We ran rev-vdW-DF2//r²SCAN+rVV10 on the etch step (*N)2(*NH)SiCl + HF(g) + H2O(g) → (*N)2SiClF···*NH2 + H2O(g) (HF adding across the Si-N back bond (to *NH), with H2O as the proton's relay) on NH$_{2}$/NH-terminated β-Si$_{3}$N$_{4}$(0001) (6.0 NH$_{2}$/nm², 6.0 NH/nm²) (1.50 nm² surface cell) (remark: not checked against measurements; includes a rearrangement after desorption; other bonds change too) and found that its desorption energy of the gaseous product is -1.05 eV.

When the etch step (*O)SiF3 + *Si-F → *O-*Si + SiF4(g) (SiF4 leaving, with a neighbour's F; once the site has reacted with 1 HF) on (0001) face of alpha-quartz SiO$_{2}$ bearing 9.7 fluorine atoms per square nanometer (1.44 nm² surface cell) is calculated with HSE06-D3(BJ)//r²SCAN+rVV10 (remark: r2SCAN+rVV10 missed its lab check on desorption; a better way to the gas may need less), the desorption energy of the gaseous product is 0.38 eV.